DFT results

rhombohedral Y<sub>3</sub>MgBa<sub>3</sub>Se<sub>8</sub> (No. 166), Te on the Se site (Te<sub>Se</sub>) (6-fold site), 1 in every 16 substituted by DFT-HSE06 -> substitution energy 1.12 eV